DFT results

Compound, Symmetry, Case, Theory, Surface energy per unit area [J/m2]
tetragonal ordered Sr₀.₈Ca₀.₂O (001), "I4/m, No. 87", 7.6 Å thick film, r²SCAN+D3(BJ), 0.81